Simulation summary

| Formula | Space group | System | Method | Remark | Result |
|---|---|---|---|---|---|
| BaTi5O11 | P21/c | self-trapped electron | DFT (r2SCAN) | - | self-trapping energy 0.36 eV; depth of the level below the bottom of the conduction band 1.08 eV; lattice distortion energy 0.72 eV |
| InAlTe3 | Cc | Al vacancy | r2SCAN+rVV10 with HSE06 band edges | - | (+1/0) thermodynamic transition level above the valence band edge 0.21 eV; (+1/0) thermodynamic transition level below the conduction band edge 1.40 eV; (0/-1) thermodynamic transition level above the valence band edge 0.48 eV; (0/-1) thermodynamic transition level below the conduction band edge 1.12 eV; (-1/-2) thermodynamic transition level above the valence band edge 1.05 eV; (-1/-2) thermodynamic transition level below the conduction band edge 0.56 eV |
| P-phase copper(I) tetrathiomolybdate | - | sulfur-site fluorine | r2SCAN+rVV10 with HSE06 band edges | - | zero-phonon line energy E_ZPL for capture of a hole by the defect with charge 0 0.98 eV; lattice relaxation energy for hole capture by the 0 charge state 0.12 eV; average phonon energy for hole capture in charge state 0 39 meV; lower bound on the electron–phonon coupling strength (Huang–Rhys S) for hole capture at defect charge 0 3.1; crossing-point barrier for nonradiative multiphonon hole capture by the center in charge state 0 1.55 eV; free-to-bound emission peak (radiative hole capture, initial q = 0) 0.86 eV |
| lanthanum fluoroselenide (LaSeF) | P63/mmc | lanthanum-site zirconium, in the growth regime where the defect forms most readily | r2SCAN with HSE06 band edges | further charges may be stable | formation energy in the +1 charge state with the Fermi level at the valence band maximum -0.41 eV; formation energy in the 0 charge state with the Fermi level at the valence band maximum 1.85 eV; formation energy in the -1 charge state with the Fermi level at the valence band maximum 5.03 eV |